rutile NbO2
functional: PET-OMat-S (machine-learned potential)
lowest optical phonon at the zone centre (negative if imaginary): 96.53 cm⁻¹

Ba2LaTaO6 (R-3), ε_biax = +3% in the (0001) plane
functional: r²SCAN
lowest optical phonon at the zone centre (negative if imaginary): 77.11 cm⁻¹

NiSi (Pmmn), -2.25% uniaxial strain along [100], other dimensions held
functional: LDA
lowest optical phonon at the zone centre (negative if imaginary): 184.9 cm⁻¹

Zn4HfSiO8 (I-4)
functional: SevenNet-0 (machine-learned potential)
lowest optical phonon at the zone centre (negative if imaginary): 76.74 cm⁻¹

layered LiNbO2
functional: MACE-MPA-0 (machine-learned potential)
lowest optical phonon at the zone centre (negative if imaginary): 62.98 cm⁻¹

Hg2SnS3 (P-3m1), in the Cd2SnS3 lattice
functional: PET-OMat-S (machine-learned potential)
lowest optical phonon at the zone centre (negative if imaginary): -55.27 cm⁻¹

La6AlSn (P4/mmm)
functional: PBE
lowest optical phonon at the zone centre (negative if imaginary): 51.61 cm⁻¹

Al2SeS (Pmn21)
functional: PBE
lowest optical phonon at the zone centre (negative if imaginary): 67.59 cm⁻¹
mean electronic relative permittivity: 6.260
long-wavelength refractive index (mean over directions): 2.502

In6PAs5 (P3m1)
functional: PET-OMat-S (machine-learned potential)
lowest optical phonon at the zone centre (negative if imaginary): 28.45 cm⁻¹

CdZnAs4 (F222)
functional: PET-OMat-S (machine-learned potential)
lowest optical phonon at the zone centre (negative if imaginary): 44.06 cm⁻¹

WSSe, sheet
functional: PBEsol
lowest optical phonon at the zone centre (negative if imaginary): 202.3 cm⁻¹

InBP2 (P-4m2), ε_biax = +2% in the (001) plane
functional: PBE+D4
lowest optical phonon at the zone centre (negative if imaginary): 112.8 cm⁻¹